Simulation summary

Formula  Case  Functional  Remark  Quadrupole coupling C_Q of ⁶⁷Zn [MHz]
a-InGaZnO4 obtained at a quenching rate of 3 K ps⁻¹  Zn atom (bonded to 4 O at 1.89 to 2.12 Å), quenched sample no. 4, free of defects  r2SCAN with semicore states  such values missed their lab check; a learned potential made the glass; the sign means little, as η is near 1  32.5